DFT results

## C16H32Cl2Ga2N2O2 (P-1, #2)
r2SCAN+rVV10 shifted to the HSE06 gap results
n(0): 1.67
high-frequency dielectric constant: 2.80
refractive index at 589 nm: 1.71
birefringence Δn at long wavelengths: 0.220
birefringence at a wavelength of 589 nm: 0.275
Abbe number: 21

## Mg3RhGa (Pmmn, #59)
DFT-r2SCAN results
interband ε_2 at 0.5 eV: 50
interband ε_2 at 0.75 eV: 29
interband ε_2 at 1 eV: 18
interband ε_2 at 1.25 eV: 17
interband ε_2 at 1.5 eV: 16
interband ε_2 at 2 eV: 16

## Fr2CuCrSe4 (Fddd)
r2SCAN+rVV10 results
nearest-neighbour Cr–Se distance: 2.29 Å
nearest-neighbour Cu–Se distance: 2.39 Å
nearest-neighbour Fr–Se distance: 3.64 Å

## VWMo14 (Cmmm, #65)
DFT-r2SCAN results
E_form: -0.03 eV per atom

## GdBiBr6 (C2)
r2SCAN+rVV10 results
hull distance: 13 meV per atom
atomisation energy per atom: 3.42 eV per atom
ρ_calc: 4.98 g/cm³
formation energy per atom including spin-orbit coupling: -1.403 eV per atom

## Ba2La2MnW2O12 (R-3m, #166)
r2SCAN+U results
CBM effective mass: 3.10 m_e

## SrMgAg4Ga2 (R-3m, #166)
DFT-r2SCAN results
shear modulus μ: 18.6 GPa
elastic modulus: 50.5 GPa
Poisson ratio (ν): 0.36
ρ_calc: 6.90 g/cm³
inverse volume compressibility: 54.5 GPa
elastic anisotropy index Aᵁ: 3.2

## CaPb(BO3)2 (R-3, #148)
DFT-r2SCAN results
average QTAIM charge of Ca: 1.66 e
average QTAIM charge of Pb: 2.25 e
average QTAIM charge of B: 2.41 e
average QTAIM charge of O: -1.46 e

## NbFeCoIr (Pmmm, #47)
DFT-r2SCAN results
average interband contribution to Im(ε) in the 800–2500 nm range: 26

## Y4SnCBi (Cmcm)
DFT-r2SCAN results
shear modulus μ: 39.9 GPa
elastic modulus: 100 GPa
Poisson ratio (ν): 0.26
ρ_calc: 6.25 g/cm³
inverse volume compressibility: 69.2 GPa
elastic anisotropy index Aᵁ: 0.93

## C14H14Br2N6O (P-1, #2)
r2SCAN+rVV10 results
avg. Bader vol. (C): 9.1 Å3
avg. Bader vol. (H): 5.5 Å3
avg. Bader vol. (O): 20.4 Å3
avg. Bader vol. (N): 14.6 Å3
avg. Bader vol. (Br): 36.8 Å3

## C2H8N6NiS2 (P2_1/c, #14)
r2SCAN+rVV10 results
sulfur electric field gradient (V_zz): 19.0 ×10²¹ V/m²
asymmetry parameter η of the S EFG tensor: 0.36
magnitude of the S quadrupole coupling constant: 31.9 MHz
highest S NQR frequency: 16.3 MHz

## Y5AgTe4 (I4/m, #87)
r2SCAN+rVV10 results
remark: metallic, and in good metals electrons carry most of the heat
bulk/shear modulus ratio: 1.90
P-wave velocity V_P: 4.19 km s⁻¹
transverse wave speed c_T: 2.33 km s⁻¹
average sound speed v_avg: 2.60 km s⁻¹
Debye temperature: 253 K
theoretical minimum κ_L: 0.53 W/m·K

## W3Ni3C (Fd-3m, #227)
DFT-r2SCAN results
D(E_F) with spin-orbit interaction: 0.88 per eV per atom
cohesive energy E_c including the spin-orbit interaction: 6.31 eV per atom

## Ba2Sr3Ge3Si4 (P-62m, #189)
DFT-r2SCAN results
spectral reflectance R(λ) at 450 nm: 47 %
spectral reflectance R(λ) at 550 nm: 40 %
spectral reflectance R(λ) at 633 nm: 34 %
spectral reflectance R(λ) at 650 nm: 34 %

## Tl2VBr2Cl4 (C2/m, #12)
r2SCAN+U+rVV10 shifted to the HSE06 gap results
calculated absorption onset relative to the band gap: 0.29 eV
direct-transition absorption onset at α = 10 × 10⁴ cm⁻¹: 2.14 eV
α at 589 nm (direct transitions only): 7.9 per μm
η_max of an ideal 0.5 μm thick solar cell (direct transitions only): 21.9 %

## Hf2TiIn (I4/mmm, #139)
DFT-r2SCAN results
average QTAIM charge of Hf: 0.33 e
average QTAIM charge of Ti: 0.66 e
average QTAIM charge of In: -1.31 e

## ZrI2Br (Cmcm, #63)
r2SCAN+rVV10 results
plasma energy: 0.85 eV
square root of the mean-square Fermi velocity: 2.63 ×10⁵ m/s
resistivity–mean free path product (ρλ): 224 ×10⁻¹⁶ Ω m²
minimum plasma energy ħω_p: 0.30 eV
max. plasma freq.: 1.37 eV
ρλ along the most favorable axis: 101 ×10⁻¹⁶ Ω m²

## C16H14MnN3O4 (P-1, #2)
DFT-HSE06 results
calculated E_g: 3.39 eV

## SrRhCu2 (R-3m, #166)
DFT-r2SCAN results
interband ε_2 at 0.5 eV: 9.9
interband ε_2 at 0.75 eV: 21
interband ε_2 at 1 eV: 20
interband ε_2 at 1.25 eV: 18
interband ε_2 at 1.5 eV: 19
interband ε_2 at 2 eV: 18

## C15H10BBrF2N2 (P-1, #2)
r2SCAN+rVV10 results
CBM effective mass: 3.90 m_e

## Ni5Pt4Au (P4/mmm, #123)
DFT-r2SCAN results
Re(ε) at 633 nm: -15
absorptive part ε_2 of the complex permittivity for 633 nm light: 20

## C2H2F5N3S (P2_1/c, #14)
r2SCAN+rVV10 results
electron effective mass m_e* along the b direction: 1.8 m_e
electron effective mass at 2° from c*: 1.8 m_e
m_e* (2° from [100]): 2.6 m_e

## KAgUSe3 (Cmcm)
r2SCAN+rVV10 results
μ_U: 2.00 μB

## AcCr(PO4)2 (P-3, #147)
DFT-HSE06 results
maximum magnitude of the atomic-sphere moment μ(Cr): 2.45 μB

## C18H26 (P-1, #2)
r2SCAN with spin–orbit coupling results
spin-splitting energy ΔE (VB): 0.00 meV
valence-band linear Rashba/Dresselhaus spin-splitting coefficient: 0.00 eV Å
spin-splitting energy ΔE (CB): 0.00 meV
conduction-band spin-splitting constant α: 0.00 eV Å

## La2MgGa7 (P-4m2)
DFT-r2SCAN results
shortest Ga–Ga distance: 2.48 Å
nearest-neighbour Mg–Ga distance: 2.68 Å
nearest-neighbour La–Ga distance: 3.33 Å

## Ca8Ga2Ge (C2/m, #12)
DFT-r2SCAN results
plasma energy: 1.91 eV
square root of the mean-square Fermi velocity: 3.33 ×10⁵ m/s
resistivity–mean free path product (ρλ): 47.8 ×10⁻¹⁶ Ω m²
minimum plasma energy ħω_p: 1.69 eV
max. plasma freq.: 2.05 eV
ρλ along the most favorable axis: 44.1 ×10⁻¹⁶ Ω m²

## Y2AgZn7 (P-4m2)
DFT-r2SCAN results
plasma energy: 5.91 eV
square root of the mean-square Fermi velocity: 6.92 ×10⁵ m/s
resistivity–mean free path product (ρλ): 10.2 ×10⁻¹⁶ Ω m²
minimum plasma energy ħω_p: 5.41 eV
max. plasma freq.: 6.15 eV
ρλ along the most favorable axis: 9.12 ×10⁻¹⁶ Ω m²

## α-YbPdSn
DFT-r2SCAN results
interband ε_2 at 0.5 eV: 67
interband ε_2 at 0.75 eV: 43
interband ε_2 at 1 eV: 19
interband ε_2 at 1.25 eV: 22
interband ε_2 at 1.5 eV: 23
interband ε_2 at 2 eV: 21

## Sc2Zn15In2 (R-3m, #166)
DFT-r2SCAN results
wavelength of the reflectance dip: 690 nm
reflectance at the dip: 61 %

## InIrSe3 (C2/m, #12)
r2SCAN+rVV10 results
hull distance: 58 meV per atom
atomisation energy per atom: 4.14 eV per atom
ρ_calc: 7.58 g/cm³
formation energy per atom including spin-orbit coupling: -0.465 eV per atom